Relaxed structures from a DFT study of interstitial Co at the 30° Shockley partial in Ge (Fd-3m)

They can include metastable forms and reference structures, such as a clean host or a free molecule. Learned potentials proposed many of the starting structures, and made any amorphous part.

The defect in the dipole's cell (CoGe576, charge -1), relaxed in r2SCAN:
577
Lattice="21.4749 -19.7064 0.976 20.3655 19.7064 -0.8394 0 0 16.0607" pbc="T T T"
Ge 12.511 9.42 -0.349
Ge 28.771 10.252 -0.277
Ge 17.225 6.145 -0.169
Ge 26.497 6.96 -0.189
Ge 19.524 9.42 -0.152
Ge 26.472 9.41 -0.197
Ge 14.853 10.227 -0.233
Ge 14.877 12.694 -0.207
Ge 21.946 2.861 -0.058
Ge 17.281 3.688 -0.1
Ge 24.249 3.685 -0.083
Ge 24.19 6.139 -0.138
Ge 19.547 6.961 -0.138
Ge 21.844 10.237 -0.146
Ge 21.847 12.696 -0.113
Ge 17.205 13.542 -0.118
Ge 24.164 13.514 -0.14
Ge 24.2 15.972 -0.072
Ge 17.23 16.013 -0.014
Ge 19.592 16.814 -0.013
Ge 15.2 0.406 0.07
Ge 22.048 0.405 0.058
Ge 26.883 -2.867 0.247
Ge 12.935 -0.428 0.153
Ge 12.968 -2.898 0.287
Ge 31.545 -3.644 0.361
Ge 10.745 -6.3 0.464
Ge 31.627 -6.123 0.498
Ge 10.739 -3.894 0.461
Ge 8.408 -7.023 0.587
Ge 6.138 -2.896 0.705
Ge 33.883 -2.941 0.693
Ge 6.202 -0.41 0.882
Ge 3.946 0.426 0.983
Ge 41.28 -0.422 1.125
Ge 38.987 0.408 1.195
Ge 4.231 2.884 1.207
Ge 6.599 3.686 1.283
Ge 6.646 6.152 1.366
Ge 34.376 -0.634 1.516
Ge 34.549 3.796 1.477
Ge 34.58 6.231 1.545
Ge 8.994 6.937 1.575
Ge 11.34 10.27 1.626
Ge 32.28 2.942 1.73
Ge 13.712 6.137 1.74
Ge 29.962 7.007 1.676
Ge 29.944 9.446 1.699
Ge 9.599 -0.652 1.796
Ge 11.434 2.811 1.751
Ge 13.755 3.672 1.827
Ge 27.67 6.151 1.806
Ge 16.041 6.96 1.821
Ge 16.028 9.423 1.794
Ge 25.313 10.227 1.82
Ge 25.311 12.678 1.847
Ge 18.461 2.863 1.933
Ge 25.424 2.864 1.923
Ge 20.774 3.682 1.938
Ge 27.719 3.696 1.86
Ge 20.714 6.139 1.88
Ge 23.028 6.956 1.87
Ge 23.001 9.411 1.858
Ge 18.356 10.243 1.85
Ge 18.367 12.706 1.884
Ge 20.695 13.523 1.904
Ge 30.142 -0.387 2.015
Ge 25.561 0.408 2.014
Ge 20.743 15.983 1.978
Ge 23.068 16.807 1.96
Ge 16.288 -0.418 2.131
Ge 23.259 -0.416 2.054
Ge 11.749 0.385 2.133
Ge 18.588 0.409 2.086
Ge 18.764 -16.822 2.202
Ge 21.085 -15.985 2.182
Ge 21.067 -3.688 2.202
Ge 16.42 -2.874 2.222
Ge 23.379 -2.87 2.203
Ge 21.139 -13.525 2.253
Ge 16.529 -12.681 2.313
Ge 23.464 -12.707 2.265
Ge 16.525 -10.231 2.337
Ge 23.48 -10.245 2.294
Ge 18.837 -9.414 2.293
Ge 25.809 -9.432 2.337
Ge 18.812 -6.961 2.278
Ge 25.798 -6.967 2.314
Ge 14.171 -6.162 2.348
Ge 21.125 -6.144 2.263
Ge 14.127 -3.708 2.292
Ge 28.079 -3.678 2.3
Ge 28.126 -6.146 2.389
Ge 9.579 -3.008 2.435
Ge 30.398 -2.824 2.351
Ge 32.343 0.569 2.361
Ge 30.489 -10.284 2.5
Ge 11.895 -9.457 2.462
Ge 11.88 -7.019 2.483
Ge 32.837 -6.95 2.547
Ge 7.253 -6.218 2.615
Ge 7.274 -3.779 2.658
Ge 35.076 -3.763 2.66
Ge 35.201 -6.188 2.773
Ge 7.578 0.375 2.805
Ge 37.529 -2.875 2.979
Ge 2.828 -0.426 2.984
Ge 0.545 0.418 3.048
Ge 37.918 -0.411 3.233
Ge 7.801 2.824 3.271
Co 35.619 -1.56 3.377
Ge 35.745 0.697 3.441
Ge 35.709 3.106 3.485
Ge 10.177 6.081 3.619
Ge 33.428 7.019 3.581
Ge 10.172 3.585 3.684
Ge 31.115 3.862 3.689
Ge 31.098 6.274 3.692
Ge 12.511 6.942 3.718
Ge 12.513 9.427 3.665
Ge 28.789 10.234 3.737
Ge 17.219 6.14 3.847
Ge 26.509 6.966 3.822
Ge 26.478 9.417 3.817
Ge 14.851 10.247 3.788
Ge 14.883 12.721 3.832
Ge 14.95 2.855 3.88
Ge 28.88 2.88 3.862
Ge 17.273 3.68 3.918
Ge 24.259 3.682 3.928
Ge 24.202 6.139 3.874
Ge 19.541 6.959 3.878
Ge 19.522 9.419 3.861
Ge 21.843 10.238 3.868
Ge 21.855 12.698 3.898
Ge 17.221 13.53 3.902
Ge 24.175 13.515 3.872
Ge 24.222 15.975 3.937
Ge 28.937 0.411 3.993
Ge 21.954 2.863 3.955
Ge 17.258 15.995 3.971
Ge 19.601 16.813 4.004
Ge 19.798 -0.412 4.083
Ge 26.662 -0.412 4.071
Ge 15.074 0.403 4.119
Ge 22.097 0.408 4.059
Ge 22.22 -16.816 4.181
Ge 24.559 -15.985 4.199
Ge 17.687 -15.933 4.244
Ge 17.593 -3.692 4.229
Ge 24.56 -3.691 4.234
Ge 19.896 -2.868 4.198
Ge 12.767 -0.454 4.231
Ge 17.691 -13.485 4.306
Ge 24.621 -13.523 4.276
Ge 20.003 -12.679 4.272
Ge 26.961 -12.711 4.338
Ge 20.001 -10.226 4.299
Ge 22.319 -9.416 4.299
Ge 15.344 -6.968 4.344
Ge 22.295 -6.96 4.28
Ge 17.65 -6.146 4.287
Ge 24.616 -6.149 4.305
Ge 12.968 -2.901 4.309
Ge 26.874 -2.863 4.269
Ge 13.066 -10.258 4.439
Ge 26.989 -10.24 4.359
Ge 15.367 -9.417 4.355
Ge 29.346 -6.937 4.422
Ge 31.717 -3.565 4.415
Ge 29.329 -9.424 4.477
Ge 10.697 -6.171 4.488
Ge 31.684 -6.066 4.513
Ge 10.68 -3.708 4.493
Ge 8.405 -7.024 4.604
Ge 6.182 -2.925 4.711
Ge 34.118 -2.829 4.779
Ge 6.4 -0.459 4.827
Ge 4.098 0.408 4.946
Ge 32.373 0.618 4.92
Ge 41.241 -0.424 5.188
Ge 4.255 2.878 5.21
Ge 34.525 -0.395 5.321
Ge 38.963 0.438 5.283
Ge 6.616 3.68 5.277
Ge 6.659 6.151 5.37
Ge 34.568 3.83 5.542
Ge 32.297 2.971 5.603
Ge 34.587 6.256 5.581
Ge 9.003 6.943 5.583
Ge 11.347 10.28 5.642
Ge 29.959 7.007 5.739
Ge 29.944 9.447 5.74
Ge 11.405 2.793 5.78
Ge 13.738 3.654 5.848
Ge 13.702 6.126 5.759
Ge 27.665 6.153 5.827
Ge 16.035 6.953 5.837
Ge 16.026 9.419 5.808
Ge 25.312 10.224 5.835
Ge 30.301 -0.361 5.925
Ge 18.466 2.863 5.943
Ge 25.42 2.866 5.946
Ge 20.776 3.683 5.949
Ge 27.714 3.7 5.865
Ge 20.717 6.14 5.891
Ge 23.03 6.955 5.88
Ge 23.001 9.409 5.87
Ge 18.358 10.234 5.867
Ge 18.38 12.696 5.9
Ge 25.306 12.674 5.868
Ge 20.706 13.522 5.916
Ge 20.76 15.983 5.988
Ge 23.087 16.809 5.969
Ge 16.326 -0.419 6.095
Ge 23.232 -0.416 6.101
Ge 18.616 0.41 6.067
Ge 25.525 0.411 6.073
Ge 18.765 -16.798 6.248
Ge 21.088 -15.974 6.207
Ge 21.064 -3.687 6.22
Ge 16.423 -2.875 6.228
Ge 23.375 -2.87 6.22
Ge 21.141 -13.515 6.274
Ge 16.536 -12.667 6.331
Ge 23.466 -12.696 6.285
Ge 23.485 -10.235 6.31
Ge 18.84 -9.409 6.313
Ge 18.811 -6.957 6.299
Ge 25.81 -6.956 6.326
Ge 21.124 -6.142 6.282
Ge 14.132 -3.712 6.312
Ge 28.11 -3.657 6.307
Ge 11.574 0.358 6.256
Ge 16.528 -10.221 6.354
Ge 25.815 -9.421 6.355
Ge 11.884 -7.024 6.447
Ge 14.176 -6.165 6.356
Ge 28.142 -6.129 6.397
Ge 30.448 -2.803 6.351
Ge 30.496 -10.276 6.514
Ge 11.895 -9.46 6.451
Ge 32.839 -6.939 6.566
Ge 7.246 -6.225 6.636
Ge 9.546 -2.999 6.585
Ge 7.252 -3.787 6.707
Ge 35.18 -6.141 6.795
Ge 35.216 -3.664 6.837
Ge 2.908 -0.424 6.944
Ge 7.391 0.412 6.93
Ge 37.579 -2.875 6.963
Ge 0.624 0.416 7.022
Ge 9.529 -0.646 7.26
Ge 37.755 -0.409 7.259
Ge 7.764 2.846 7.305
Ge 35.465 0.47 7.408
Ge 35.672 2.932 7.505
Ge 10.167 6.087 7.637
Ge 33.426 7.035 7.609
Ge 10.154 3.592 7.704
Ge 31.166 3.693 7.695
Ge 31.142 6.158 7.703
Ge 12.506 6.942 7.734
Ge 12.514 9.427 7.679
Ge 26.497 6.96 7.839
Ge 26.472 9.41 7.832
Ge 14.854 10.24 7.802
Ge 28.773 10.249 7.752
Ge 14.877 12.711 7.824
Ge 29.084 0.443 7.941
Ge 14.967 2.853 7.891
Ge 28.874 2.891 7.873
Ge 17.282 3.686 7.93
Ge 24.249 3.686 7.944
Ge 17.227 6.143 7.859
Ge 24.19 6.139 7.891
Ge 19.549 6.959 7.893
Ge 19.525 9.417 7.878
Ge 21.845 10.235 7.884
Ge 21.851 12.695 7.917
Ge 17.217 13.523 7.904
Ge 24.167 13.513 7.891
Ge 21.945 2.862 7.971
Ge 17.272 15.986 7.978
Ge 24.204 15.971 7.961
Ge 19.616 16.81 8.012
Ge 19.748 -0.415 8.11
Ge 26.773 -0.409 8.053
Ge 15.201 0.405 8.1
Ge 22.047 0.407 8.085
Ge 22.24 -16.816 8.19
Ge 24.576 -15.988 8.205
Ge 17.582 -3.689 8.246
Ge 24.567 -3.685 8.245
Ge 19.884 -2.869 8.213
Ge 12.936 -0.429 8.182
Ge 17.623 -15.957 8.268
Ge 17.667 -13.504 8.328
Ge 24.629 -13.526 8.285
Ge 19.986 -12.692 8.29
Ge 26.969 -12.72 8.349
Ge 19.997 -10.235 8.315
Ge 22.317 -9.419 8.314
Ge 22.3 -6.96 8.294
Ge 17.637 -6.144 8.305
Ge 24.623 -6.145 8.317
Ge 12.968 -2.899 8.317
Ge 26.891 -2.863 8.275
Ge 26.989 -10.248 8.373
Ge 15.36 -9.421 8.374
Ge 15.332 -6.972 8.363
Ge 29.33 -6.943 8.439
Ge 13.046 -10.23 8.464
Ge 29.326 -9.428 8.492
Ge 10.746 -6.302 8.495
Ge 31.666 -6.084 8.535
Ge 10.739 -3.895 8.492
Ge 31.666 -3.586 8.456
Ge 8.409 -7.025 8.617
Ge 6.141 -2.897 8.737
Ge 34.04 -2.824 8.855
Ge 6.207 -0.411 8.914
Ge 3.952 0.427 9.017
Ge 41.298 -0.424 9.155
Ge 39.014 0.417 9.222
Ge 4.234 2.886 9.239
Ge 6.603 3.688 9.313
Ge 34.273 -0.387 9.409
Ge 6.649 6.155 9.396
Ge 34.567 3.773 9.551
Ge 34.584 6.212 9.589
Ge 8.997 6.942 9.604
Ge 29.96 7.007 9.707
Ge 29.943 9.447 9.73
Ge 11.347 10.272 9.658
Ge 9.602 -0.652 9.826
Ge 11.435 2.811 9.78
Ge 32.263 2.993 9.758
Ge 13.713 6.136 9.768
Ge 27.668 6.155 9.836
Ge 16.043 6.956 9.848
Ge 16.03 9.418 9.822
Ge 13.755 3.671 9.856
Ge 27.714 3.701 9.887
Ge 20.715 6.138 9.911
Ge 23.028 6.955 9.9
Ge 23.002 9.41 9.889
Ge 18.357 10.24 9.881
Ge 25.314 10.226 9.851
Ge 18.37 12.703 9.916
Ge 25.312 12.677 9.878
Ge 20.698 13.519 9.935
Ge 30.095 -0.39 10.043
Ge 25.553 0.41 10.038
Ge 18.462 2.862 9.962
Ge 25.42 2.866 9.952
Ge 20.774 3.682 9.969
Ge 20.744 15.978 10.013
Ge 23.07 16.806 9.993
Ge 23.253 -0.415 10.082
Ge 18.59 0.408 10.116
Ge 18.766 -16.814 10.239
Ge 21.089 -15.985 10.212
Ge 21.06 -3.688 10.229
Ge 23.369 -2.871 10.226
Ge 16.289 -0.418 10.161
Ge 11.751 0.384 10.163
Ge 21.139 -13.526 10.284
Ge 23.465 -12.707 10.296
Ge 23.48 -10.245 10.324
Ge 18.835 -9.415 10.325
Ge 18.81 -6.962 10.308
Ge 25.797 -6.967 10.342
Ge 21.123 -6.144 10.292
Ge 14.127 -3.708 10.323
Ge 28.079 -3.679 10.326
Ge 16.419 -2.873 10.253
Ge 16.524 -12.679 10.351
Ge 16.523 -10.231 10.371
Ge 25.809 -9.431 10.367
Ge 14.17 -6.161 10.38
Ge 28.125 -6.145 10.418
Ge 30.401 -2.822 10.393
Ge 32.248 0.636 10.404
Ge 30.493 -10.278 10.53
Ge 11.893 -9.453 10.502
Ge 11.879 -7.016 10.519
Ge 9.581 -3.008 10.466
Ge 32.841 -6.947 10.581
Ge 7.255 -6.22 10.646
Ge 7.277 -3.78 10.69
Ge 35.19 -6.16 10.795
Ge 35.229 -3.689 10.847
Ge 7.581 0.374 10.837
Ge 37.602 -2.896 10.975
Ge 2.831 -0.427 11.016
Ge 0.548 0.415 11.083
Ge 37.892 -0.437 11.221
Ge 7.801 2.822 11.302
Ge 35.63 0.386 11.352
Ge 35.697 2.876 11.503
Ge 10.176 6.079 11.648
Ge 33.431 7.007 11.618
Ge 10.172 3.583 11.713
Ge 31.103 3.878 11.731
Ge 31.094 6.286 11.729
Ge 12.511 6.936 11.747
Ge 12.513 9.419 11.695
Ge 26.477 9.418 11.848
Ge 14.853 10.231 11.814
Ge 28.789 10.233 11.769
Ge 14.871 12.699 11.838
Ge 14.951 2.855 11.909
Ge 28.87 2.89 11.893
Ge 17.275 3.678 11.947
Ge 17.22 6.137 11.876
Ge 24.201 6.139 11.906
Ge 19.541 6.96 11.909
Ge 26.508 6.967 11.854
Ge 19.522 9.421 11.894
Ge 21.844 10.237 11.899
Ge 21.855 12.696 11.931
Ge 17.207 13.519 11.928
Ge 24.175 13.514 11.903
Ge 28.903 0.42 12.021
Ge 21.954 2.862 11.987
Ge 24.258 3.683 11.96
Ge 17.25 15.981 12.019
Ge 24.221 15.974 11.97
Ge 19.594 16.806 12.038
Ge 19.797 -0.413 12.114
Ge 26.637 -0.414 12.099
Ge 15.075 0.404 12.149
Ge 22.097 0.408 12.09
Ge 22.218 -16.819 12.212
Ge 24.558 -15.989 12.23
Ge 19.894 -2.868 12.228
Ge 17.633 -15.984 12.273
Ge 17.669 -13.526 12.335
Ge 24.618 -13.527 12.307
Ge 19.984 -12.703 12.301
Ge 19.99 -10.244 12.328
Ge 22.309 -9.428 12.328
Ge 22.287 -6.969 12.309
Ge 24.607 -6.156 12.332
Ge 17.649 -6.147 12.318
Ge 17.592 -3.693 12.26
Ge 24.54 -3.698 12.254
Ge 12.969 -2.9 12.34
Ge 26.847 -2.866 12.283
Ge 12.768 -0.453 12.262
Ge 26.957 -12.717 12.369
Ge 26.983 -10.247 12.39
Ge 15.364 -9.418 12.388
Ge 15.343 -6.968 12.376
Ge 13.068 -10.266 12.474
Ge 29.322 -9.435 12.508
Ge 29.327 -6.952 12.453
Ge 10.696 -6.167 12.52
Ge 31.665 -6.098 12.546
Ge 10.681 -3.705 12.525
Ge 31.67 -3.604 12.465
Ge 8.406 -7.024 12.636
Ge 6.181 -2.926 12.741
Ge 34.062 -2.859 12.847
Ge 6.4 -0.46 12.858
Ge 4.098 0.405 12.979
Ge 32.316 0.618 12.969
Ge 41.225 -0.427 13.214
Ge 4.253 2.874 13.241
Ge 34.45 -0.442 13.345
Ge 38.939 0.408 13.295
Ge 6.614 3.676 13.307
Ge 6.655 6.146 13.4
Ge 34.591 3.751 13.541
Ge 32.291 2.974 13.639
Ge 34.594 6.195 13.598
Ge 9 6.935 13.614
Ge 11.341 10.263 13.673
Ge 11.404 2.793 13.811
Ge 13.701 6.124 13.79
Ge 29.958 7.009 13.779
Ge 16.028 9.41 13.836
Ge 29.944 9.448 13.775
Ge 30.252 -0.369 13.948
Ge 13.738 3.653 13.878
Ge 27.712 3.702 13.901
Ge 20.716 6.139 13.922
Ge 27.663 6.155 13.86
Ge 16.036 6.947 13.865
Ge 23.029 6.955 13.912
Ge 23 9.409 13.902
Ge 18.354 10.24 13.899
Ge 25.312 10.224 13.867
Ge 18.369 12.706 13.937
Ge 25.305 12.673 13.899
Ge 20.699 13.52 13.947
Ge 18.466 2.864 13.975
Ge 25.419 2.866 13.979
Ge 20.776 3.683 13.981
Ge 20.747 15.98 14.028
Ge 23.077 16.808 13.998
Ge 16.326 -0.419 14.126
Ge 23.23 -0.418 14.134
Ge 18.616 0.41 14.099
Ge 25.522 0.41 14.11
Ge 21.074 -15.987 14.235
Ge 23.372 -2.873 14.25
Ge 18.75 -16.823 14.265
Ge 21.13 -13.528 14.302
Ge 23.456 -12.706 14.314
Ge 23.475 -10.245 14.339
Ge 18.835 -9.418 14.342
Ge 18.809 -6.964 14.329
Ge 21.121 -6.147 14.312
Ge 14.133 -3.711 14.344
Ge 21.062 -3.69 14.25
Ge 28.055 -3.673 14.316
Ge 16.424 -2.874 14.259
Ge 11.573 0.358 14.286
Ge 16.529 -12.685 14.356
Ge 16.524 -10.235 14.383
Ge 25.805 -9.432 14.384
Ge 25.794 -6.967 14.355
Ge 14.176 -6.164 14.388
Ge 28.122 -6.143 14.426
Ge 30.366 -2.815 14.359
Ge 30.489 -10.287 14.545
Ge 11.893 -9.457 14.479
Ge 11.883 -7.022 14.476
Ge 32.826 -6.96 14.6
Ge 9.546 -2.997 14.616
Ge 7.245 -6.224 14.667
Ge 7.252 -3.787 14.737
Ge 35.178 -6.187 14.811
Ge 35.202 -3.728 14.846
Ge 37.554 -2.89 15.008
Ge 2.896 -0.424 14.972
Ge 7.39 0.412 14.96
Ge 0.608 0.415 15.053
Ge 9.528 -0.645 15.291
Ge 37.724 -0.42 15.281
Ge 7.762 2.845 15.336
Ge 35.41 0.372 15.51
Ge 35.655 2.858 15.536
Ge 33.43 7.023 15.615
Ge 10.152 3.59 15.736
Ge 31.174 3.681 15.739
Ge 10.165 6.083 15.669
Ge 31.146 6.15 15.738
Ge 12.504 6.938 15.766
Ge 14.966 2.855 15.922
Ge 28.878 2.888 15.904
Ge 29.089 0.442 15.988
Ge 19.749 -0.415 16.142
Ge 26.777 -0.412 16.088
Ge 22.232 -16.82 16.218
Ge 24.569 -15.994 16.234
Ge 19.887 -2.87 16.246
Ge 17.603 -15.992 16.293
Ge 17.657 -13.53 16.35
Ge 24.621 -13.534 16.314
Ge 19.976 -12.706 16.319
Ge 19.992 -10.246 16.344
Ge 22.312 -9.425 16.345
Ge 22.296 -6.965 16.325
Ge 17.638 -6.146 16.334
Ge 24.619 -6.149 16.349
Ge 17.584 -3.69 16.277
Ge 24.562 -3.688 16.276
Ge 26.959 -12.732 16.378
Ge 26.976 -10.263 16.402
Ge 15.36 -9.424 16.401
Ge 15.332 -6.974 16.392
Ge 13.048 -10.238 16.481
Ge 29.309 -9.452 16.522
Ge 29.304 -6.975 16.466
